Computed values

| Crystal | Symmetry | Functional | Remark | Result | measured |
|---|---|---|---|---|---|
| scandium aluminum nitride (ScAlN2) | R-3m, #166 | r2SCAN+rVV10 | - | calculated density 4.25 g cm⁻³; energy above the convex hull of competing phases 170 meV atom⁻¹; atomisation energy per atom 6.18 eV per atom | - |
| MgHgO2 | P63/mmc | DFT-HSE06 | - | net magnetic moment μ 0.00 μ_B/atom | - |
| Sr-Al compound SrAl4 | I4/mmm, #139 | DFT-r2SCAN | - | calculated density 2.92 g cm⁻³; energy above the convex hull of competing phases -76 meV atom⁻¹; atomisation energy per atom 3.49 eV per atom; density of states at the Fermi level 0.25 per eV per atom | density = 2.948 g/cm³ (X-ray density) |
| radium iridium hydride (Ra2IrH4) | I4/mmm, #139 | DFT-r2SCAN | - | electrical resistivity of a square nanowire 8 nm wide at room temperature (r2SCAN) 39.5 μΩ·cm | - |
| yttrium thorium phosphide (YThP2) | R-3m, #166 | DFT-r2SCAN | - | r2SCAN electron-phonon resistivity at room temperature in the lowest-resistivity direction 13.22 μΩ·cm; resistivity ratio of the least conductive to the most conductive direction at the r2SCAN level 1.22; ρ_ph(77 K) from Ziman's formula with r2SCAN 2.03 μΩ·cm; phonon-limited (1/ρ)(dρ/dT) at room temperature from r2SCAN 0.38 % per K; Drude scattering time τ at room temperature 15.1 fs; r2SCAN plasma frequency 4.65 eV | - |
| As2 Ba2 O1 Sr2 | I4/mmm, #139 | DFT-r2SCAN | - | total (electronic + ionic) dielectric constant 27.9 | - |
| calcium copper germanide (CaCuGe) | P4/nmm, #129 | r2SCAN+rVV10 | - | calculated density 4.97 g cm⁻³; atomisation energy per atom 3.96 eV per atom; density of states at the Fermi level 0.486 per eV per atom | - |
| LaNiZn | P-62m | DFT-r2SCAN | - | calculated density 7.38 g cm⁻³; energy above the convex hull of competing phases 7 meV atom⁻¹; atomisation energy per atom 3.70 eV per atom; density of states at the Fermi level 0.70 per eV per atom | - |
| La1 N5 Si3 | P2_12_12_1, #19 | DFT-r2SCAN | - | atomic volume 11.9 A^3/atom | - |
| Pd3InH | Pm-3m | DFT-r2SCAN | - | highest zone-centre vibrational wavenumber excluding the longitudinal-optical (LO) shift 433 cm⁻¹; lowest optical phonon frequency 120 cm⁻¹; partial-Hessian vibrational wavenumber of H (other atoms frozen) 431 cm⁻¹ | - |
| K3Ta3V2O14 | P31m | DD-r2SCANH with spin-orbit coupling | - | difference between the lowest direct and fundamental band gaps (E_dir − E_g) in DD-r2SCANH 0.54 eV | - |
| cesium rubidium molybdenum oxide (CsRbMoO4) | P3m1, #156 | DFT-r2SCAN | - | highest zone-centre vibrational wavenumber excluding the longitudinal-optical (LO) shift 918 cm⁻¹ | - |
| LiMo3Se3 | P63/m | DFT-r2SCAN | - | formation enthalpy -0.70 eV per atom | - |
| Br1 Cl3 Pb2 | P2_1/m, #11 | r2SCAN+rVV10 | without LO-TO splitting | highest phonon wavenumber at q = 0 (without LO–TO splitting) 215 cm⁻¹ | - |
| CaNi2Zn2 | I4/mmm | DFT-r2SCAN | - | calculated density 5.93 g cm⁻³; atomisation energy per atom 3.05 eV per atom; density of states at the Fermi level 0.429 per eV per atom | - |
| La-Y compound La3Y | Pm-3m, #221 | PBEsol, Reuss's bound at 300 K | - | B_R (300 K, PBEsol) 30.3 GPa | - |
| CaSiO3 perovskite | I4/mcm, #140 | DD-r2SCANH | - | theoretical E_g 7.68 eV | - |
| ZrCu | Pm-3m | a learned potential, which relaxed it where DFT didn't | - | V (MLIP-relaxed) 17.11 A^3/atom; formation energy after relaxation with a machine-learned potential only -0.081 eV per atom; energy above hull (E_hull) from relaxation with only a machine learning interatomic potential 54 meV atom⁻¹ | - |
| cesium cobalt titanium oxide (CsCoTiO4) | P2_1/m, #11 | r2SCAN+rVV10 | - | formation enthalpy -2.35 eV per atom | - |
| Li2ThN2 | P-3m1 | r2SCAN+rVV10 | - | calculated density 7.05 g cm⁻³; energy above the convex hull of competing phases -110 meV atom⁻¹; atomisation energy per atom 5.08 eV per atom | Li2ThN2 (P-3): density = 6.98 g/cm³ (X-ray density) |
| antiperovskite La3SnC | - | linear response in PBEsol | - | total EPC strength 0.86 | - |
| indium aluminum oxide (InAlO3) | R3c, #161 | DFT-r2SCAN | - | net magnetic moment μ 0.00 μ_B/atom | - |
| barium zirconium phosphide (BaZr2P3) | P-3m1, #164 | PBEsol with the coupling to phonons | - | Sommerfeld coefficient 6.15 mJ/(mol K²) | - |
| Ge1 O4 Pt1 | I4_1md, #109 | DFT-r2SCAN | - | formation enthalpy -1.22 eV per atom | - |